Q: What does r2SCAN+rVV10 give for a C atom (bonded to 2 H and C, and to Ir of the surface) of intact adsorbed AlEt3 on pristine iridium (111) substrate (0.98 nm⁻² coverage) (remark: partly dissociated, with a bond stretched by over 18%)?
A: The minimum bond distance r_min(C–H) is 1.10 angstrom, the longest C–H bond is 1.11 angstrom, the d(C–C) is 1.52 angstrom, the interatomic distance of the C-Ir bond (adsorbate to substrate) is 2.19 angstrom and the height relative to the topmost heavy atom of the surface before adsorption is 2.3 angstrom.

Task: estimate the r2SCAN ΔSCF on r2SCAN+rVV10 geometries result for a C atom (in C2H6N; bonded to 3 H and N; one of 2 alike) of reacted Hf(NMe2)4 (split into C6H18HfN3 (on Mo and O) and C2H6N (on Mo)) on half-monolayer (2×1) phase of O in triply coordinated sites on Mo(110) (0.89 nm⁻² coverage) (remark: not checked against measurements; other products may be lower).
Answer: C 1s CLS (reference: C bonded to 3 H and N in gaseous Hf(NMe2)4, adsorbate-free surface WF added) -0.68 eV, initial-state component of the C 1s chemical shift with respect to C with one N and 3 H neighbours in tetrakis(dimethylamino)hafnium vapour, after addition of the pre-adsorption surface work function 1.51 eV and final-state (screening) part of the C 1s shift (relative to C bonded to 3 H and N in gaseous Hf(NMe2)4, after adding the adsorbate-free surface's work function) -2.19 eV

Q: What does HSE06-D3(BJ)//r2SCAN+rVV10 give for the reaction Ga (adatom) + Ge (top layer) → Ga (top layer) + Ge (adatom) (an adatom's exchange into the top layer) on bare germanium (001) wafer surface, 2×1 reconstructed (lateral cell area of 2.56 nm²) (remark: not checked against measurements)?
A: The energy of reaction is 0.37 eV.

Q: What does HSE give for H_i–V_Si in zinc-blende SiGe (ordered alloy, charge state -2, S = 1/2, approximately Cs symmetry)?
A: The N↑ − N↓ summed over all Ge atoms is 0.60 electrons, the N↑ − N↓ summed over all H atoms is 0.03 electrons and the N↑ − N↓ summed over all Si atoms is 0.36 electrons.

Task: estimate the r2SCAN+rVV10//rev-vdW-DF2 result for RuF adsorbate on RuAl(100), Al-terminated (remark: the same calculation in rev-vdW-DF2 missed its lab check; some starts fell apart, so it may be short-lived).
Answer: formation energy referenced to solid Ru and gas-phase HF and H2 0.52 eV

Task: estimate the HISS result for W_i in wurtzite gallium nitride (net magnetization 0 μB (q = +4), 1 μB (q = +3), metastable geometry for q = +3) (remark: such values missed their lab check).
Answer: energy released on relaxing charge state +4 from the equilibrium geometry of charge state +3 to its own 0.99 eV, dimensionless Huang–Rhys coupling constant S for the defect relaxing in charge state +4 from its charge +3 geometry 34, effective harmonic phonon energy of the q = +4 potential energy curve in the +4/+3 configuration coordinate diagram 26 meV, energy released on relaxing charge state +3 from the equilibrium geometry of charge state +4 to its own 1.05 eV, dimensionless Huang–Rhys coupling constant S for the defect relaxing in charge state +3 from its charge +4 geometry 36 and effective harmonic phonon energy of the q = +3 potential energy curve in the +4/+3 configuration coordinate diagram 26 meV

Task: estimate the transition-state theory on r2SCAN+rVV10 result for the reaction C2F3O2* + H* → CF3COOH at a full inhibitor layer of CF3COOH (bound by CF3COOH + OH* → C2O2F3* + H2O; 3.6 per nm²) on amorphous Al2O3 with 7.2 OH per nm² (1.11 nm² cell) (remark: this method missed its lab check on layers' densities and losses; one patch of a glass that a learned potential made; the slab has a lower form).
Answer: forward Arrhenius activation energy at 250 °C 0.78 eV, log10 of the forward-reaction A-factor (in 1/s) at 250 °C 13.2, log10 of the forward rate coefficient in s⁻¹ at 250 °C 5.7, log10(k_−1/s⁻¹) for the reverse step at 250 °C 12.5, E_a for desorption of the gaseous product (Arrhenius, 250 °C) 0.84 eV and log10 of the frequency factor for desorption of the gaseous product in s⁻¹ at 250 °C 17.5

Q: What does r2SCAN+rVV10 give for a C atom (in C3H8N; bonded to 2 H, N and C) of the adsorbed product of the step Hf(NEtMe)4 → Hf(NEtMe)3* + NEtMe* on clean Si(100)-p(2×2) with buckled dimers (0.85 nm⁻² coverage) (remark: the product may have lower forms)?
A: The r(C-H) is 1.10 angstrom, the r(C-N) is 1.45 angstrom, the d(C–C) is 1.52 angstrom and the height relative to the topmost heavy atom of the surface before adsorption is 1.5 angstrom.

Task: estimate the B2GP-PLYP-D3(BJ)//ωB97X-D3(BJ) result for NH2⁻ formation via La atom loss upon electron attachment to gas-phase La(NH2) (remark: not checked against measurements; spin-contaminated; an atom's spin-orbit lowering may be too small).
Answer: thermodynamic threshold (T = 0 K) 3.45 eV

Task: estimate the ωB97X-D3(BJ) result for gaseous GeCl(NMe2)2⁺ (singlet, cation of: chlorobis(dimethylamido)germanium).
Answer: distance between Ge and Cl 2.072 angstrom, Ge–N distance (center to ligand) 1.743 angstrom, angle between the Ge–Cl and Ge–N bonds 117 ° and θ(N–Ge–N) 127 °

Task: estimate the HSE result for V_O–V_O in rock-salt magnesium oxide (most stable geometry for each charge state) (remark: the pair may not be bound; a doubtful electronic state; not checked against measurements).
Answer: ΔE^f (q = +2, E_F = E_v, hydrostatic, ΔV/V_0 = -1.5%) 100 meV, ΔE^f (q = +2, E_F = E_v, hydrostatic, ΔV/V_0 = +1.5%) -107 meV, formation energy relative to the unstrained crystal at -2% biaxial strain in the (001) plane, most stable orientation, defect charge +2, Fermi energy at the valence band edge 258 meV, formation energy relative to the unstrained crystal at +2% biaxial strain in the (001) plane, most stable orientation, defect charge +2, Fermi energy at the valence band edge -156 meV, strain-induced shift in formation energy for the lowest-energy defect orientation, uniaxial stress along [110], -1% strain, q = +2, E_F = E_VBM 100 meV and strain-induced shift in formation energy for the lowest-energy defect orientation, uniaxial stress along [110], +1% strain, q = +2, E_F = E_VBM 37 meV

Q: What does rev-vdW-DF2 give for the reaction Ru(CO)2* → Ru(CO)* + CO* on Ru(0001) precovered with 3.9 N per nm² (1.02 nm² cell) (remark: this method missed its lab check on clean surfaces' barriers; the barrier may be too high, as the path starts above the reactants' lowest state; the search may have missed a lower arrangement of the layer)?
A: The activation energy from the adsorbed reactant is 0.58 eV, the activation barrier for the back reaction starting from separately adsorbed products is 0.36 eV and the coverage-induced shift of the transition-state energy from its clean-surface value, both relative to the gas phase is 0.68 eV.

Task: estimate the scalar-relativistic r2SCAN result for the rhodium–tungsten neutral-atom pair in isolation (lowest-energy electronic solution found, vs. two non-interacting atoms) (remark: not checked against measurements).
Answer: two-body interaction energy at 0.9 Å separation 381.0 eV and two-body interaction energy at 1 Å separation 226.4 eV

Q: What does HSE give for Zr7As4 (C2/m) (r2SCAN-relaxed structure, b < c < a)?
A: The average Fermi velocity is 3.01 ×10⁵ m/s.

Task: estimate the harmonic transition-state theory on RPBE//rev-vdW-DF2 result for the Langmuir–Hinshelwood step SiN(CH3)2* + H* → HN(CH3)2* + Si* on Si-terminated tetragonal MoSi2(112) (remark: the saddle is only one stage's, and another may be higher; DFT didn't follow the whole path).
Answer: lg(k_f/s⁻¹) at 200 °C, site-normalised, unit coverages 3.0, lg(k_f/s⁻¹) at 300 °C, site-normalised, unit coverages 4.8, lg(k_f/s⁻¹) at 400 °C, site-normalised, unit coverages 6.1 and log10 k_b (s⁻¹ per site, unit coverages) at 300 °C 3.5

Task: estimate the r²SCAN result for an O atom (of a hydroxyl; neighbours Ga at 2.02 Å (which has 5 O), Ga at 2.08 Å (4 O), Zn at 2.10 Å (5 O); H at 0.971 Å; 0.97 Å from the defect) at an O vacancy holding two H (charge +2; as one H on metal and a hydroxyl; the missing O was bonded to 1 In and 2 Ga; nearest metals Ga at 1.9 Å, Ga at 2.1 Å, In at 2.3 Å, Zn at 2.9 Å and Zn at 3.1 Å) in amorphous InGaZnO4 (remark: not checked against measurements; a learned potential made the glass; includes a lasting rearrangement of the glass; without the cell's charged background, about 0.2 eV higher per unit of positive charge; with the core hole its sign may differ).
Answer: initial-state contribution to the O 1s binding energy shift from the average over O atoms in the defect-free film 1.19 eV and initial-state contribution to the O 1s binding energy shift, referenced to the same atom with no defect present 1.29 eV

Task: estimate the r2SCAN+rVV10 result for rearranged NH2/NH-terminated amorphous Si3N4 after adsorption of 0.9 HF/nm² (A = 1.16 nm² per surface cell) (remark: a rebuilt layer, which a real surface needn't reach; one patch of a glass that a learned potential made).
Answer: valence-band maximum (VBM) of the upper half-slab on the absolute vacuum scale -4.89 eV and LUMO energy of the top half of the slab with respect to the vacuum level -0.77 eV

Q: What does r²SCAN give for one Al atom replacing W in the W(110)/a-HfO2/W(110) structure with 6.2 added O per nm² (topmost electrode plane facing the oxide at interface 1, 2 O + 6 W ligands, N_s = 8.8×10¹³ cm⁻²) (remark: one site in one model)?
A: The closest-neighbor bond length of the Al atom, to O is 1.82 angstrom and the Q_Bader(Al) is 1.84 e.

Task: estimate the LAK on r2SCAN geometries result for a Zn atom (neighbours O at 1.91, 1.93 and 1.94 Å; nearest metal Ga at 2.79 Å; 1.96 Å from the defect) at an O vacancy (charge +1; the missing O was bonded to 1 In, 2 Ga and 1 Zn; nearest metals Ga at 1.9 Å, Zn at 2.0 Å, In at 2.3 Å, Ga at 2.5 Å and Ga at 3.1 Å) in amorphous oxide with a metal composition of In:Ga:Zn = 1:2:1 (remark: a learned potential made the glass; this form is never the stable one in HSE06).
Answer: s-like net spin within the atom's PAW radius 0.016 electrons, p-orbital spin population in the atom's PAW sphere 0.036 electrons and n_d↑ − n_d↓ in the atom's PAW sphere 0.017 electrons

Q: What does LDA give for polar orthorhombic ZrO2 (space group 29) with cation-site Gd at 12.5% and compensating O vacancies on 3.12% of the O sublattice ((001) film, biaxial strain ε = 0%, one quasi-random cation arrangement in a Zr28Gd4O62 cell) (remark: not checked against measurements; a more distorted form of the stress-free polar phase is lower)?
A: The a lattice parameter is 5.228 angstrom, the b-axis lattice constant is 5.064 angstrom and the c-axis length is 5.115 angstrom.

Q: What does r2SCAN ΔSCF on HSE06 geometries give for an O atom (bonded to 2 Si at 1.61 to 1.62 Å with an angle of 130°; 4.9 Å into the amorphous SiO2 from the interface) in a stack of SiO2 on Si(111) (model 2) (remark: atoms' shifts narrowly missed their lab check; one small model of the interface)?
A: The core-level shift (CLS) of O 1s from its mean binding energy at interior sites of the amorphous SiO2 is -0.17 eV.

Q: What does binary-encounter-Bethe (BEB) theory on Hartree-Fock orbitals with an ωB97M-V threshold give for gaseous Hguan (name: N,N'-diisopropyl-N'',N''-dimethylguanidine) (remark: not checked against measurements)?
A: The total electron-impact ionization cross section at 50 eV is 26.8 Å², the total electron-impact ionization cross section at 70 eV is 28.8 Å², the total electron-impact ionization cross section at 100 eV is 28.4 Å², the total electron-impact ionization cross section at 200 eV is 22.8 Å², the total electron-impact ionization cross section at 500 eV is 13.5 Å² and the total electron-impact ionization cross section at 1000 eV is 8.17 Å².

Q: What does one-shot HSE06 on r2SCAN+rVV10 orbitals and geometries give for a free-standing rutile (P42/mnm) TiO2(101) slab with 6 cation layers (2 adsorbed HF per face in a 2×1 cell (50 Å²)) (remark: not checked against measurements; sensitive to the arrangement of H; the k-mesh can miss a band edge)?
A: The average ionization potential of the two surfaces is 8.50 eV.

Q: What does r2SCAN+rVV10 give for lithium- and indium-codoped wurtzite ZnO, with 16.7% and 16.7% of cation sites occupied, respectively (stress-free, Zn32Li8In8O48 SQS supercell, one configuration, monodomain) (remark: this method missed its lab check)?
A: The piezoelectric charge coefficient (d33) is 45.7 pm/V, the piezoelectric charge coefficient (d31) is -18.6 pm/V, the piezoelectric charge coefficient (d15) is -16.2 pm/V and the d33,f piezo coefficient of a clamped thin film (c-axis direction) is 17.93 pm/V.

Task: estimate the r2SCAN-D4//ωB97X-D3(BJ) result for gaseous AuCl2 (name: gold dichloride) (remark: not checked against measurements).
Answer: vertical IP 10.44 eV, vertical electron affinity EA_v 3.96 eV, adiabatic electron affinity (AEA) 4.04 eV and anion VDE 4.20 eV

Task: estimate the RPBE//r2SCAN+rVV10 result for the removal of one surface atom as Ni(g) on NiAl (110) surface, bare before adsorption, with 17.3 × 10¹⁴ H atoms/cm² adsorbed (A = 0.92 nm² per surface cell) (remark: not checked against measurements; an upper bound).
Answer: removal energy at the easiest site found, with any ligands taken from the surface 4.82 eV

Task: estimate the scalar-relativistic r2SCAN result for an isolated pair of neutral N and Br atoms (lowest electronic state found).
Answer: energy of the second-lowest electron configuration found relative to the lowest at r = 0.125 Å 0.49 eV, energy of the second-lowest electron configuration found relative to the lowest at r = 0.15 Å 0.17 eV, energy of the second-lowest electron configuration found relative to the lowest at r = 0.2 Å 0.27 eV, energy of the second-lowest electron configuration found relative to the lowest at r = 0.25 Å 0.51 eV, energy of the second-lowest electron configuration found relative to the lowest at r = 0.3 Å 0.18 eV and energy of the second-lowest electron configuration found relative to the lowest at r = 0.35 Å 0.46 eV

Q: What does r2SCAN on r2SCAN+rVV10 geometries give for 2H-WSe2 (space group P63/mmc) with As replacing 2.08% of the Se atoms (6.7×10²⁰ cm⁻³) (bulk layered host at its undoped r2SCAN+rVV10 lattice constants, regularly spaced neutral dopants, without spin-orbit effects) (remark: not checked against measurements)?
A: The no. of itinerant holes per dopant atom is 1.

Q: What does r²SCAN give for an additional tungsten atom in the amorphous Ru70Ta30 matrix (atom relaxed after insertion at the largest voids, unweighted mean over sites) (remark: a learned potential made the glass)?
A: The net atomic charge of W from Bader analysis, saddle point of the easiest hop is 0.52 e, the W Bader volume in the transition state for the lowest-barrier migration hop is 15.4 Å³, the magnetic moment of W at the saddle point of the lowest-barrier hop is 0.0 μ_B and the d_NN(W) at the saddle point of the lowest-barrier hop is 2.46 angstrom.

Q: What does r2SCAN-D4//ωB97X-D3(BJ) give for the gas-phase dissociative electron attachment e⁻ + MnCp2 → MnCp⁻ + Cp (remark: not checked against measurements; a ground state's spin is unsure)?
A: The thermodynamic threshold (T = 0 K) is 2.61 eV.

Q: What does HSE give for In_Zn in wurtzite zinc oxide (P6_3mc) (most stable geometry for each charge state) (remark: not checked against measurements)?
A: The relaxation volume (charge state +1, electron reservoir at the VBM) is 8.5 Å³, the relaxation volume in charge state +1 with the Fermi level at the conduction band minimum is 11.1 Å³, the strain derivative of the defect formation energy, dE_f/dε, for biaxial tension in the (001) plane, q = +1, E_F at the VBM is -108 meV/% and the linear coefficient of E_f(ε) for uniaxial stress in the [100] direction, ε > 0 in tension, charge state +1, ε_F at the VBM is -30 meV/%.

Q: What does r2SCAN+rVV10 give for the reaction [C11H19O2]* + RuO4 → [C11H19O2]O2RuO2* at a full inhibitor layer of 2,2,6,6-tetramethyl-3,5-heptanedione (enol) (bound by Hthd + OH* → C11H19O2* + H2O; 1.4 per nm²), less one molecule per cell, on a-SiO2 with a surface OH coverage of 4.1 per nm² (slab cell with a surface area of 1.45 nm²) (remark: not checked against measurements; one patch of a glass that a learned potential made; other bonds change too; the slab has a lower form)?
A: The reaction energy before product desorption, relative to the separated reactants is -1.49 eV.